Simulation summary

1. wurtzite GaN (space group P63mc), Fe on Ga's site next to Mg on Ga's site, charge 0, spin 2, about Cs symmetry, nucleus: Ga with 4 N at 1.93 to 1.96 Å, 3.2 Å from the atom with the most spin, mean of 2 alike: HSE06 (remark: the isotropic part lacks core polarization) smallest-magnitude principal value of the ⁶⁹Ga hyperfine tensor 16.5 MHz, intermediate-magnitude principal value of the ⁶⁹Ga hyperfine tensor 17.1 MHz, ⁶⁹Ga A-tensor eigenvalue of largest magnitude 22.9 MHz